Simulation summary

With r²SCAN, we obtain for YRuRh2Ga4 [R-3m] a CIE 1976 lightness of 76, a CIELAB a* (+ red, − green) of 3, a CIE 1976 b* coordinate of 1 and a metric chroma C*ab of 3.
With r²SCAN, we obtain for Ti2Pd6Au intermetallic [C2/m, monoclinic] a CIE 1976 lightness of 83, a CIELAB a* (+ red, − green) of -1, a CIE 1976 b* coordinate of -3 and a metric chroma C*ab of 3.